Calculated properties

Formula	Functional	Remark	Reaction energy (each species adsorbed separately) [eV]
reaction Ru(cyclo[C(CH(CH3)2)CHCHC(CH2)CHCH])* → Ru* + cyclo[C(CH(CH3)2)CHCHC(CH2)CHCH]* on Ru(0001)	rev-vdW-DF2	this method puts whole depositions too far uphill	-0.38